Computed values

| compound | space group | system | method | result |
|---|---|---|---|---|
| CrFe4Rh | F-43m | +2.25% biaxial strain in the (001) plane, other dimensions held | PBEsol+DMFT | maximum PM-phase persistent d-shell moment 2.388 Bohr magnetons; instantaneous d-shell moment (maximum over sites) 3.118 Bohr magnetons; ratio of the quasiparticle effective mass to the band mass 3.513 |
| Ta2MoSe4Te2 | P3m1 | - | PBEsol+DMFT | maximum PM-phase persistent d-shell moment 0.082 Bohr magnetons; instantaneous d-shell moment (maximum over sites) 1.777 Bohr magnetons; ratio of the quasiparticle effective mass to the band mass 1.016 |
| FeRhPt4 | Amm2 | - | PBEsol+DMFT | maximum PM-phase persistent d-shell moment 2.930 Bohr magnetons; instantaneous d-shell moment (maximum over sites) 3.072 Bohr magnetons |
| Co2Rh2NiAg | Amm2 | on the lattice of Co2Cu2NiAg | PBEsol+DMFT | maximum PM-phase persistent d-shell moment 1.315 Bohr magnetons; instantaneous d-shell moment (maximum over sites) 1.775 Bohr magnetons; ratio of the quasiparticle effective mass to the band mass 2.665 |
| PdPt2NiGe2 | P3m1 | - | PBEsol+DMFT | maximum PM-phase persistent d-shell moment 0.039 Bohr magnetons; instantaneous d-shell moment (maximum over sites) 0.965 Bohr magnetons; ratio of the quasiparticle effective mass to the band mass 1.114 |
| SmMnGe | P4/nmm | on the lattice of SmMnSi | PBEsol+DMFT | maximum PM-phase persistent d-shell moment 2.329 Bohr magnetons; instantaneous d-shell moment (maximum over sites) 2.873 Bohr magnetons |
| VGaF3 | Pm-3m | +1% biaxial strain in the (001) plane | PBEsol+DMFT | maximum PM-phase persistent d-shell moment 2.950 Bohr magnetons; instantaneous d-shell moment (maximum over sites) 2.991 Bohr magnetons |
| V2Au3 | I4/mmm | on the lattice of Nb2Au3 | PBEsol+DMFT | maximum PM-phase persistent d-shell moment 2.381 Bohr magnetons; instantaneous d-shell moment (maximum over sites) 2.863 Bohr magnetons |
| LaMn2Ge2N | Cmmm | - | PBEsol+DMFT | maximum PM-phase persistent d-shell moment 2.841 Bohr magnetons; instantaneous d-shell moment (maximum over sites) 3.188 Bohr magnetons |
| ordered Hf1.5Zr3Ti1.5FeSe2 | P31m | at 1.5 GPa | PBEsol+DMFT | maximum PM-phase persistent d-shell moment 0.263 Bohr magnetons; instantaneous d-shell moment (maximum over sites) 1.775 Bohr magnetons; ratio of the quasiparticle effective mass to the band mass 1.162 |
| Ca2PtNi3 | R-3m | - | PBEsol+DMFT | maximum PM-phase persistent d-shell moment 0.134 Bohr magnetons; instantaneous d-shell moment (maximum over sites) 0.962 Bohr magnetons; ratio of the quasiparticle effective mass to the band mass 1.539 |
| Hf4NiP | P4/mcc | - | PBEsol+DMFT | maximum PM-phase persistent d-shell moment 0.043 Bohr magnetons; instantaneous d-shell moment (maximum over sites) 1.061 Bohr magnetons; ratio of the quasiparticle effective mass to the band mass 1.021 |